First-principles data

formula; symmetry; system; method; remark; result
rock-salt EuO (110); -; 8.8 Å film; r²SCAN; doubtful; "density of states N(E) averaged over approximately E_F ± 0.2 eV 0.619 states/eV per atom; spin polarization ratio near the Fermi energy 99.19 %"
W₂MoSi₆; -; (100)-cut slab, about 12 Å thick ({112} on the underlying tetragonal axes), with Al for the outermost Si; PBEsol; -; density of states N(E) averaged over approximately E_F ± 0.2 eV 0.555 states/eV per atom
YRh₂Ge₂; I4/mmm; -; r2SCAN+rVV10; -; density of states N(E) averaged over approximately E_F ± 0.2 eV 0.446 states/eV per atom
Cu; -; (001)-cut slab, about 7 Å thick, with Sb for the outermost Cu; PBE+D3(BJ); -; density of states N(E) averaged over approximately E_F ± 0.2 eV 0.291 states/eV per atom
LaIn3; Pm-3m; (111) surface, 13.9 Å film; LDA; -; density of states N(E) averaged over approximately E_F ± 0.2 eV 0.596 states/eV per atom
W; -; (001)-cut slab, about 14 Å thick, with Ti for the outermost W; LDA; -; density of states N(E) averaged over approximately E_F ± 0.2 eV 0.818 states/eV per atom
SnCuO₂; P4mm; free-standing 2D crystal, 2 layers; PBE+D3(BJ); doubtful; density of states N(E) averaged over approximately E_F ± 0.2 eV 0.320 states/eV per atom
TaC; -; (110) film, about 9 Å thick, with Nb for the outermost Ta; PBE; -; density of states N(E) averaged over approximately E_F ± 0.2 eV 0.358 states/eV per atom
Mg (10-11); R-3m; 11.0 Å film; PBE; -; density of states N(E) averaged over approximately E_F ± 0.2 eV 0.436 states/eV per atom
VCo2Sn; Fm-3m; (110) surface, 4.2 Å film; PBEsol; -; "density of states N(E) averaged over approximately E_F ± 0.2 eV 1.316 states/eV per atom; maximum spin magnetic moment on a single atom 0.146 μB; spin polarization ratio near the Fermi energy -3.21 %"
HfTaNbC₃; Imm2; -; rev-vdW-DF2; -; density of states N(E) averaged over approximately E_F ± 0.2 eV 0.296 states/eV per atom
PtPdSi (110); F-43m; 4.1 Å film; PBEsol; -; density of states N(E) averaged over approximately E_F ± 0.2 eV 0.428 states/eV per atom
Cr₂In (110); I4/mmm; 6.4 Å film; LDA; -; density of states N(E) averaged over approximately E_F ± 0.2 eV 1.124 states/eV per atom
PtNiGeSi (110); P4mm; 9.5 Å film; revPBE; -; density of states N(E) averaged over approximately E_F ± 0.2 eV 0.260 states/eV per atom
Ti₃Cr₂N₅ (100); C2/m; 17.0 Å film; r²SCAN; -; "density of states N(E) averaged over approximately E_F ± 0.2 eV 0.297 states/eV per atom; spin polarization ratio near the Fermi energy -42.91 %; maximum spin magnetic moment on a single atom 2.059 μB"
HgSiCSe; R3m; sheet, 4 layers; PBE+rVV10L; -; density of states N(E) averaged over approximately E_F ± 0.2 eV 0.352 states/eV per atom
AuCu₅ (001); P2/m; 6.4 Å film; PBEsol; -; density of states N(E) averaged over approximately E_F ± 0.2 eV 0.333 states/eV per atom
ε-TaN (10-10); P-62m; 12.0 Å film; PBEsol; -; density of states N(E) averaged over approximately E_F ± 0.2 eV 0.344 states/eV per atom
ordered Ti₀.₅Zr₀.₅ (100); Pmmn; 7.6 Å film; PBEsol; -; density of states N(E) averaged over approximately E_F ± 0.2 eV 1.332 states/eV per atom
Mn2As; -; (100) film, about 7 Å thick, with Cu for the outermost Mn; PBE; -; "density of states N(E) averaged over approximately E_F ± 0.2 eV 0.669 states/eV per atom; spin polarization ratio near the Fermi energy 11.05 %; maximum spin magnetic moment on a single atom 3.160 μB"
GaSe (10-10); P6₃/mmc; 16.3 Å film; revPBE+D3(BJ); -; density of states N(E) averaged over approximately E_F ± 0.2 eV 0.296 states/eV per atom
AuAg (10-10); R-3m; 5.9 Å film; PBEsol; -; density of states N(E) averaged over approximately E_F ± 0.2 eV 0.396 states/eV per atom
CoNi₂Si₆ (100); I4/mmm; 3.8 Å film; r²SCAN; -; density of states N(E) averaged over approximately E_F ± 0.2 eV 0.478 states/eV per atom
WAlN₂ (11-20); P3m1; 7.4 Å film; AM05; -; density of states N(E) averaged over approximately E_F ± 0.2 eV 0.177 states/eV per atom